Computed values

Q: What does HSE06@PBE give for MgPbGe2N4 in Cm?
A: The calculated VBM–CBM gap is 2.0 eV.